First-principles data

r2SCAN meta-GGA gives B diffusion in fcc Ir along the Σ3 (111) symmetric tilt grain boundary with tilt axis [11̄0] (remark: this method missed its lab check) a boron interstitial migration energy in the [11̄0] direction of 1.75 eV and a boron interstitial migration energy in the [112̄] direction of 1.75 eV. r2SCAN meta-GGA gives B migration along the Ti-terminated Cu(111)/TiN(111) coincidence interface (matched at 4:3 surface cells, rotated by 30°, TiN strained by -2.4% and -2.4%) (remark: this method missed its lab check; an idealized interface) a boron interstitial migration energy in the [1̄01] direction of 0.82 eV and a boron interstitial migration energy in the [12̄1] direction of 0.82 eV. RPBE predicts that B diffusion along the coincidence interface of Mo(110) with β-Si3N4(0001) (matched at 15:2 surface cells, rotated by 19.5°, Si3N4 strained by 3.6% and 1.5%) (remark: the same calculation in r2SCAN missed its lab check; an idealized interface; some host atoms leave their sites in the lowest form) has a boron interstitial migration energy in the [1̄11] direction of 2.09 eV and a boron interstitial migration energy in the [11̄2] direction of 1.80 eV.